crystal	space group	functional	remark	energy of mixing from Mg2TiSiN4 and Mg2TiGeN4 in the Pmn21 structure [meV/atom]
Mg4Ti2SiGeN8	Pm	AM05	doubtful: it includes the strain energy of another functional's geometry	2.210